First-principles data

tetragonal BaTiO3, +3% biaxial strain in (100), no Poisson relaxation by LAK -> me* 0.79 mₑ; vs observed: unstrained BaTiO3 (P4mm): electron mass = 6.5 m_e
LaTeCl (P4/nmm), -1.2% uniaxial strain parallel to [110] by SCAN -> me* 0.43 mₑ